Calculated properties

Formula, Case, Theory, Remark, Isotropic part of the ⁷⁵As hyperfine interaction [MHz], ⁷⁵As dipolar hyperfine coupling A_dip (A∥ = A_iso + 2A_dip) [MHz]
zinc blende gallium arsenide, "platinum atom occupying a gallium lattice site, charge +1, spin 1, about Cs symmetry, nucleus: As with 4 Ga at 2.45 to 2.46 Å, 6.16 Å from the atom with the most spin, mean of 2 alike", r²SCAN on HSE06 geometries, the ground state is unsure; sensitive to the k-mesh; the isotropic part lacks core polarization; in a test radical the isotropic part was over 25% off the all-electron value, 22.7, 4.91